## C40 vanadium disilicide (P6_222), monocrystalline with (0001) top facet, current flow in the plane of that facet and normal to [11-20], zero surface specularity
r2SCAN + a Boltzmann size-effect model results
remark: not checked against measurements; its bulk resistivity comes from a calculation that missed its lab check
295 K resistivity of a square nanowire, 5 nm × 5 nm cross-section: 103 μΩ cm
295 K resistivity of a square nanowire, 10 nm × 10 nm cross-section: 85.9 μΩ cm
295 K resistivity of a square nanowire, 20 nm × 20 nm cross-section: 77.5 μΩ cm

## Fe2P-type palladium silicide, single-crystalline, specularity parameter p = 0, average over crystal orientations
r2SCAN + a Boltzmann size-effect model results
remark: not checked against measurements; its bulk resistivity comes from a calculation that missed its lab check; the phonons aren't converged
295 K resistivity of a square nanowire, 5 nm × 5 nm cross-section: 60.8 μΩ cm
295 K resistivity of a square nanowire, 10 nm × 10 nm cross-section: 41.2 μΩ cm
295 K resistivity of a square nanowire, 20 nm × 20 nm cross-section: 31.4 μΩ cm
295 K resistivity of a square nanowire, 50 nm × 50 nm cross-section: 25.8 μΩ cm

## delta-AuSn (P6_3/mmc), monocrystalline with (11-20) top facet, current flow in the plane of that facet and normal to [0001], zero surface specularity
r2SCAN + a Boltzmann size-effect model results
remark: not checked against measurements; its bulk resistivity comes from a calculation that missed its lab check
295 K resistivity of a square nanowire, 5 nm × 5 nm cross-section: 33.7 μΩ cm
295 K resistivity of a square nanowire, 10 nm × 10 nm cross-section: 22.1 μΩ cm
295 K resistivity of a square nanowire, 20 nm × 20 nm cross-section: 16.3 μΩ cm

## CaCu5-type YCu5 (P6/mmm), monocrystalline with (0001) top facet, current flow in the plane of that facet and normal to [11-20], zero surface specularity
r2SCAN + a Boltzmann size-effect model results
remark: not checked against measurements; its bulk resistivity comes from a calculation that missed its lab check
295 K resistivity of a square nanowire, 5 nm × 5 nm cross-section: 40.3 μΩ cm
295 K resistivity of a square nanowire, 10 nm × 10 nm cross-section: 25.7 μΩ cm
295 K resistivity of a square nanowire, 20 nm × 20 nm cross-section: 18.4 μΩ cm